Simulation summary

According to GGA-PBEsol, a neutral S vacancy (next to 1 Sn and 2 Th) in Rb2ThSnS4 in P2/m (32-atom cell, from the pure elements) has a ΔEf of 4.33 eV.
According to rev-vdW-DF2, an isolated sheet of WSSe in Pm (4L) (remark: doubtful) has an EA of 4.20 eV.